Computed values

amorphous In-Ga-Zn oxide (In:Ga:Zn = 4:2:3), H atom (neighbours Zn at 1.75 Å (which has 3 O), In at 1.96 Å (3 O); nearest O at 2.61 and 2.67 Å) at an O vacancy holding one H (charge 0; as H on metal; the missing O was bonded to 2 In and 1 Zn; nearest metals In at 1.8 Å, Zn at 2.0 Å, In at 2.2 Å, In at 3.5 Å and Ga at 3.5 Å) | r²SCAN (remark: a learned potential made the glass; it may ionize in a larger cell; this form is never the stable one in HSE06) | net s spin on the atom (in its PAW sphere) 0.097 electrons